DFT (r2SCAN) gives tetragonal Cu4YP2 (P42/mnm, #136) a volume of 14.0 Å3/atom.
DFT (r2SCAN) gives cubic Co4La3Si4 (I-43m, #217) a volume of 17.8 Å3/atom.